First-principles data

ZrSn2PtSe8 (C2), sheet, 2 layers by BEEF-vdW → IP 6.13 eV